When the clean m-HfO2(-111) surface with an adsorbed In_6 cluster (lowest-energy flat-lying configuration) is calculated with r²SCAN+rVV10 (remark: the flat form isn't level), the minimum In–In distance within the cluster is 2.87 angstrom, the shortest interatomic distance to O in the surface is 2.31 angstrom, the net atomic charge summed over the cluster, Bader method is 0.81 e, the net spin magnetisation of the cluster by Hirshfeld partitioning is 0.0 μ_B and the cluster adhesion energy referenced to the unrelaxed gas-phase cluster in its supported shape (positive means bound) is 4.98 eV.
When the gas-phase dissociation Zr(NH2)3(NMe2) → Zr(NH2)3 + NMe2 is calculated with r²SCAN-D4//ωB97X-D3(BJ) (remark: not checked against measurements), the BDE(0 K) is 3.48 eV.
When dissociation of adsorbed SiCl2I into adsorbed SiCl2 and an adsorbed I atom on Si-terminated MnP-type RhSi(011) (axes b < a < c) is calculated with r²SCAN+rVV10//rev-vdW-DF2 (remark: the same calculation in rev-vdW-DF2 missed its lab check), the forward barrier Ea,fwd, referenced to the adsorbed reactant is 0.03 eV.
When an O vacancy holding one H (charge -1; with two electrons trapped on metals) in In-Ga-O in the amorphous phase (In:Ga at. ratio 1:5) is calculated with DFT (r2SCAN) (remark: not checked against measurements; a learned potential made the glass; without the cell's charged background, about 0.2 eV higher per unit of positive charge; with the core hole its sign may differ; some sites include a lasting rearrangement of the glass; most sites are probably less stable than at charge +1), the initial-state O 1s BE shift (avg. over O within 4 Å of the defect vs. same atoms without it, avg. of 6 sites) is -0.09 eV, the ΔBE(O 1s) (initial state, with defect minus without for the same atoms, mean over O at r ≤ 4 Å from the defect, min over 6 sites) is -0.21 eV and the initial-state O 1s core-level shift (CLS) in binding energy, averaged over O within a 4 Å radius of the defect versus the same atoms in the pristine host, highest among 6 defect sites is 0.08 eV.
We ran a mean-field microkinetic model on RPBE//rev-vdW-DF2 (worse than guessing on published processes) on thermal ALD of MoSi2 on Si-terminated tetragonal MoSi2(112) from MoO2Br2, then SiH3Cl (doses: 10 Pa for 2 s then 100 Pa for 10 s, with 5 s purges) (remark: this model missed its lab check; some by-products' volatility is assumed; saturation is unsure, as dense layers rebuild the surface; no growth of MoSi2, with solid SiO2 favoured; that may be false, as this functional puts deposition too far uphill; not yet steady) and found that its net Mo deposition per ALD cycle at 100 °C is 0.0098 atoms/nm², its net Si deposition per ALD cycle at 100 °C is -0.0051 atoms/nm², its net Mo deposition per ALD cycle at 300 °C is 0.00 atoms/nm², its net Si deposition per ALD cycle at 300 °C is 0.018 atoms/nm², its net Mo deposition per ALD cycle at 400 °C is 0.054 atoms/nm² and its net Si deposition per ALD cycle at 400 °C is 0.11 atoms/nm².
We ran LAK + defect scattering theory on off-center B on Si's site in cubic ruthenium monosilicide [Pm-3m] (remark: not checked against measurements) and found that its dilute-limit defect resistivity per at.% is 2.96 μΩ cm per at.%.
We ran DFT (r2SCAN) on an O vacancy in amorphous In-Zn oxide (In:Zn = 1:3) (153-atom sample no. 3) (remark: a learned potential made the glass; not checked against measurements; the RPA puts such levels lower in energy) and found that its Ec − E(+2/0), lowest-energy site for each charge state is -0.71 eV.
We ran CCSD(T)//PBE0-D3(BJ) on the gas-phase reaction Al(CH3CH(CH3)O)(N(CH3)2)2 → AlH(CH3CH(CH3)O)(N(CH3)2) + CH3NCH2 (remark: not checked against measurements) and found that its ΔH_rxn at 298 K is 161.7 kJ/mol.
We ran r²SCAN+rVV10 on the reaction Ru(chd)(CO)3 → C9H7O3Ru* + H* (by C-H scission; Ru(chd)(CO)3 = tricarbonyl(1,3-cyclohexadiene)ruthenium) on clean platinum (111) surface (1.07 nm² supercell) (remark: its electronic state is in doubt) and found that its Bader net atomic charge of the reacting C at the saddle point is -0.15 e and its Bader net atomic charge of the reacting H at the saddle point is 0.02 e.
When an O atom (in C9H21O3Ti; bonded to C and Ti; accepting an H bond from O; one of 3 alike) of the adsorbed product of the step O-H* + Ti(OiPr)4 → O-Ti(OiPr)3* + iPrOH on OH-terminated anatase TiO2(001) (4.7 terminal OH nm⁻²) (adsorbate coverage of 0.78 per nm²) is calculated with PBEsol ΔSCF on r²SCAN+rVV10 geometries (remark: not checked against measurements; the real surface's full reconstruction is left out; the product may have lower forms), the core-level O 1s binding-energy shift (relative to O bonded to C and Ti in gaseous Ti(OiPr)4) is -0.31 eV.
When a C atom (in C4H10AlO; bonded to 3 H and C; one of 2 alike) of reacted AlMe2(OiPr) (split into C4H10AlFO (with F from the slab, on F) and CH3 (on Si)) on β-Si3N4(0001) with 6.0 F and 6.0 NH per nm² (adsorbate coverage of 0.67 per nm²) is calculated with HSE06 ΔSCF on r²SCAN+rVV10 geometries (remark: its lab check passed, but had no case like this; other products may be lower), the binding energy Eb of the carbon 1s level with respect to the vacuum level of the surface without adsorbates (calibrated to one measured line) is 289.47 eV.
When tetrakis(dimethylamido)hafnium adsorbed on a full inhibitor layer of butanethiol (bound by BuSH → C4H9S* + ½ H2; 5.6 per nm²), less one molecule per cell, on clean copper (110) surface (surface cell area 1.08 nm², p = 10 Pa) is calculated with transition-state theory on optB88-vdW//r²SCAN+rVV10 (remark: not checked against measurements; with estimated vibrations), the base-10 logarithm of the equilibrium fractional coverage of the intact adsorbate at 250 °C, without reactions is -6.2.
When hexagonal zirconium diboride [P6/mmm] (AlB2-type, (0001)[1-100] shear, other stress components relaxed) is calculated with DFT (r2SCAN), the modulus of rigidity at low strain is 257 GPa.
When Pca2₁ ZrO2 with Ca on 3.12% and Ta on 6.25% of the cation sites (stress-free, single Zr29Ta2CaO64 special quasirandom structure, collective polarization reversal through the nonpolar tetragonal intermediate) is calculated with DFT (r2SCAN) (remark: not checked against measurements), the ferroelectric switching energy barrier is 39.6 meV per formula unit, the energy of the polarization-reversed state with respect to the starting state, for a fixed dopant arrangement is -3.3 meV per formula unit and the spontaneous polarisation along c, taken as half the switched charge is 51.6 μC/cm².
When the gas-phase reaction Mo(MeCp)(CO)(NO) + Si(OH)2(OSiH3)2 → MoH(OSi(OH)(OSiH3)2)(MeCp)(CO)(NO) (second reactant: a molecular model of a geminal silanol; surface modeled: silica) is calculated with PW6B95-D3(BJ)//ωB97X-D3(BJ) (remark: not checked against measurements), the enthalpic barrier at 298 K from infinitely separated reactants along the singlet reaction path is -33.1 kJ/mol.
When the reaction of HF with SiH(OH)(AsH2)(SiH3) in water to give SiF(OH)(AsH2)(SiH3) and H2 (pure water as a continuum only, non-dissociated solutes at 1 mol/L) is calculated with ωB97M-V/SMD//B3LYP-D4 (remark: checked against only a few measurements; the continuum hydrates HF too weakly), the change in Gibbs energy on reaction at 25 °C is -113.5 kJ/mol and the ΔE_elec of reaction is -109.7 kJ/mol.
We ran r²SCAN molecular dynamics on a recoiling C atom in cubic silicon carbide [F-43m] (PKA coordinated by 4 Si, 184-atom supercell, 0 K, recoil about 3° off [100] and 52° from the direction to a bonded neighbor, impact parameter 0.2 Å with the C atom 4.3 Å ahead, single trajectory, PKA energy 18.8 eV) and found that its PE at 271.61 fs, referenced to the perfect lattice is 13.96 eV.
When the reaction Bi (adatom) + As (top layer) → Bi (top layer) + As (adatom) (an adatom's exchange into the top layer) on bare GaAs(110) surface (1.35 nm² surface cell) is calculated with r²SCAN+rVV10, the Bader net atomic charge on the reacting Bi atom, transition state is 0.01 e and the Bader net atomic charge on the reacting As atom, transition state is -0.44 e.
When the reaction O-H* + Mo(PhEt)2 → O-Mo(PhEt)(PhEt·H)* (Mo(PhEt)2 = bis(ethylbenzene)molybdenum) at a full inhibitor layer of bis(dimethylamino)dimethylsilane (bound by SiMe2(NMe2)2 + H* → SiC4H12N* + C2H7N; 2.1 per nm²) on OH-terminated amorphous SiO2 (4.1 OH nm⁻²) (1.45 nm² supercell) is calculated with rev-vdW-DF2//r²SCAN+rVV10 (remark: not checked against measurements; one patch of a glass that a learned potential made; the slab has a lower form), the apparent activation energy relative to the separated reactants is 1.76 eV, the activation energy Ea referenced to the adsorbed state is 2.37 eV, the ΔETS, inhibited minus uninhibited surface, each at its best site is 1.81 eV and the ΔE, separated reactants → adsorbed products is 0.90 eV.
When cyclo[CH(O)CHCHCHCH] adsorbed on Rh(211) is calculated with RPBE//rev-vdW-DF2 (remark: the same calculation in rev-vdW-DF2 missed its lab check), the formation energy E_f with respect to gaseous H2O, CH4 and H2 is 6.55 eV.
When the reactant complex of the gas-phase ligand exchange WH2Cp2 + Al(CH3)3 → WH(CH3)Cp2 + AlH(CH3)2 (S = 0) is calculated with ωB97M-V//ωB97X-D3(BJ) (remark: not checked against measurements), the enthalpy relative to the separated reactants at 298 K is -73.7 kJ/mol.
When an O atom (bonded to 1 Ga and 2 Zn; 3.78 Å from the defect) at an O vacancy (charge +2; the missing O was bonded to 2 In and 1 Zn; nearest metals Zn at 2.0 Å, In at 2.5 Å, In at 2.6 Å, Zn at 2.8 Å and Zn at 3.0 Å) in amorphous InGaZnO4 (cooled at 270 K/ps) is calculated with LAK on r²SCAN geometries (remark: such values missed their lab check; a learned potential made the glass; includes a lasting rearrangement of the glass), the ¹⁷O C_Q is -3.44 MHz.
When S at the Ru position (S_Ru) in cubic ruthenium aluminide [Pm-3m] is calculated with RPBE (remark: not checked against measurements), the ΔEf relative to the most stable S site (Ru-rich limit set by E_f = 0 for a native defect) is 2.04 eV, the ΔEf relative to the most stable S site (Al-rich limit set by E_f = 0 for a native defect) is 0.00 eV and the relative formation energy of S (most stable site = 0) at chemical potentials midway between the two limits is 1.00 eV.
We ran r²SCAN+rVV10 on polar orthorhombic (Pca21) Hf0.5Zr0.5O2 with La on 6.25% of the cation sites and compensating vacancies on 1.56% of the O sites ((111) film at +3% biaxial strain, one quasi-random Hf15Zr15La2O63 cell) (remark: not checked against measurements) and found that its theoretical energy gap (counting any defect levels) is 4.00 eV.
We ran r²SCAN+rVV10 on pseudomorphic Ru on Ta(110) (remark: this method missed its lab check on wetting) and found that its ΔE per atom for adding monolayer 1 from unstrained bulk metal (< 0 for wetting) is -0.23 eV, its energy change per atom on transferring metal from its unstrained bulk to monolayer 2 is 0.88 eV, its energy change per atom on transferring metal from its unstrained bulk to monolayer 3 is 0.40 eV, its change in surface energy on adding the first monolayer, relative to the bulk metal is -0.48 J/m^2, its mean adatom binding energy in the first ML, gas-phase atom reference (positive = bound) is 6.90 eV and its E_buried − E_overlayer per film atom, for the first monolayer under the top substrate layer is 0.01 eV.
We ran r²SCAN+rVV10 on a wurtzite-phase AlN(0001) film with top and bottom VN(110) electrodes shorted together (8 cation planes thick, rock-salt VN strained to fit the film, abrupt single-domain model, at the interface that the polarization points toward) (remark: not checked against measurements; the electrode is strained by up to 7.3%; an electrode reconstructed) and found that its Al(film)–N(electrode) contacts per unit interface area is 7.2 per nm², its minimum d(Al–N) across the interface (film Al, electrode N) is 1.93 angstrom, its average length of interfacial contacts between Al atoms of the film and N atoms of the electrode is 2.00 angstrom, its Al(film)–V(electrode) contacts per unit interface area is 14.4 per nm², its minimum d(Al–V) across the interface (film Al, electrode V) is 2.60 angstrom and its average length of interfacial contacts between Al atoms of the film and V atoms of the electrode is 2.80 angstrom.
We ran DFT (r2SCAN) on a free-standing 1.11 nm thick (111) film of Ir [Fm-3m] (5 atomic layers, with 7.8 F atoms/nm² adsorbed in an ordered layer on the top face) (remark: this method missed its lab check on elements' work functions) and found that its electron work function W, mean of the top and bottom sides is 6.56 eV.
When monoclinic (P21/c) HfO2 with Al on 12.5% of the cation sites and compensating vacancies on 3.12% of the O sites, with the dopants filling adjacent cation planes in turn, normal to the polar phase's c axis (stress-free, Hf28Al4O62 cell) is calculated with DFT (LDA) (remark: not checked against measurements), the minimum pseudocubic lattice parameter is 5.041 angstrom, the intermediate axis length of the pseudocubic unit cell is 5.059 angstrom and the longest pseudocubic lattice constant is 5.235 angstrom.
We ran HSE06 on r²SCAN geometries on a Zn atom (bonded to 4 O; to 3 O without the defect; 3.04 Å from the defect) at an O vacancy (charge 0; the missing O was bonded to 2 In, 1 Ga and 1 Zn; nearest metals In at 1.9 Å, In at 2.2 Å, Ga at 2.4 Å, Zn at 3.0 Å and Zn at 3.4 Å) in non-crystalline In–Ga–Zn oxide with [In]:[Ga]:[Zn] = 2:1:3 (remark: such values missed their lab check; a learned potential made the glass; includes a lasting rearrangement of the glass) and found that its ⁶⁷Zn quadrupolar coupling constant C_Q is -29.7 MHz.
We ran PBE0-D3(BJ)//ωB97X-D3(BJ) on the gas-phase DEA channel GaH3(OH2) + e⁻ → GaH3⁻ + H2O (remark: not checked against measurements) and found that its thermodynamic threshold energy at 0 K is 0.10 eV.
We ran harmonic transition-state theory on optB88-vdW//rev-vdW-DF2 on the reaction MoCpN* → Mo(Cp)* + N* on Mo/N-terminated β-Mo2N(001) (remark: the same calculation in rev-vdW-DF2 missed its lab check on barriers) and found that its log10(k1/s⁻¹), forward step, T = 200 °C is 7.6, its log10(k1/s⁻¹), forward step, T = 300 °C is 8.6, its log10(k1/s⁻¹), forward step, T = 400 °C is 9.3 and its log10 of the site-normalized backward rate constant in s⁻¹ at unit coverages, 300 °C is 8.5.
We ran RPBE//rev-vdW-DF2 on the reaction dmap* → CH3N(CH3)CH2C(CH3)O* + H* on Si-terminated NiSi2(111) (dmap: 1-dimethylamino-2-propoxide) (remark: not checked against measurements) and found that its surface reaction energy ΔE, each adsorbate in its own cell is 0.76 eV.